DFT results

Al5Ir6Zn (No. 65) by r²SCAN -> lattice constant a 4.233 Å, lattice constant b 12.71 Å, lattice constant c 5.990 Å, density 13.96 g/cm³, mean distance to the nearest neighbour 2.579 Å
TiNi2Si6 (Immm), +2% biaxial strain in the (010) plane by GGA-PBEsol -> volume 14.2 Å³ per atom
Mg2N3Ta (No. 15), under uniaxial strain of +1.5% in the [010] direction, other dimensions fixed by mBEEF -> theoretical band gap 1.97 eV
Cu3Ni2Ru (No. 6), +2% (010) biaxial strain by GGA-PBEsol -> density of states within about 0.2 eV of the Fermi level 1.136 states/eV per atom, energy relative to the unstrained cell 11.02 meV/atom, mean in-plane stress, positive in tension 7.400 GPa
NiRhPdGa (F-43m), +2% biaxial strain in the (001) plane by GGA-PBEsol -> density of states within about 0.2 eV of the Fermi level 1.119 states/eV per atom, mean Fermi velocity 1.734 10⁵ m/s, spin polarisation near the Fermi level -62.76 %, largest spin moment on one atom 0.557 μB, magnetocrystalline anisotropy (positive for an easy axis) -0.024 meV/atom, magnetocrystalline anisotropy per volume (positive for an easy axis) -0.291 MJ/m³
GeNi3Pt3Si5 (No. 99) by HSE -> energy of formation -0.52 eV per atom
MnIrCoAl (P4/nmm) by rVV10 -> lowest optical phonon at the zone centre (negative if imaginary) 96.16 cm⁻¹
Na4NiPtSe4 (No. 8) by evGW0@PBEsol -> theoretical band gap 1.40 eV
Ba4AsS3 (Pm-3m), +2.4% biaxial strain in the (111) plane by GGA-PBEsol -> density of states within about 0.2 eV of the Fermi level 0.530 states/eV per atom, energy relative to the unstrained cell 6.913 meV/atom, mean in-plane stress, positive in tension 1.414 GPa
yttrium oxytelluride (No. 139), -1% (110) biaxial strain by vdW-DF-cx -> volume 18.4 Å³ per atom
cesium hexafluorobromate (No. 166), lattice fixed to that of CsClF6 by r²SCAN -> onset of strong absorption (10 per μm) 4.138 eV, reflectance at 589 nm 8.625 %, refractive index at 589 nm 1.832, extinction coefficient at 589 nm 0.000, refractive index at 193 nm 1.438, extinction coefficient at 193 nm 0.407
CoIn2NiSn2 (No. 160), +0.8% (11-20) biaxial strain by PET-MAD-S 1.6 (machine-learned potential) -> volume 19.5 Å³ per atom
Bi2O6Te (No. 64), -1% (100) biaxial strain by r²SCAN -> energy relative to the unstrained cell 2.274 meV/atom, mean in-plane stress, positive in tension -2.495 GPa
Au2GaSn2 (No. 36), +2.4% uniaxial deformation along [010] by HSE -> volume 24.4 Å³ per atom
S3SeVW (No. 156) by LDA -> net moment 0.10 μB per atom
Mo3SiC (Cmcm) by PET-OMAD-S (machine-learned potential) -> volume 12.8 Å³ per atom